crystal & symmetry & case & functional & remark & E$_{f}$ [eV/atom] \\
\hline
AgAuAl2 & P-1 & 2 + 2 superlattice & r2SCAN-L & doubtful: it includes the strain energy of another functional's geometry & -0.16 \\
Ti2GaO & P63/mmc & - & r²SCAN & - & -1.60 \\
Mg2Cd2Hg2S4TeSe & Cm & 1 + 1 superlattice & HSE & - & -0.76 \\
tetragonal ordered ScAgCuIn$_{0.5}$Ga$_{0.5}$ & P$\bar{4}$m2, #115 & 2 + 2 superlattice & r²SCAN & - & -0.32 \\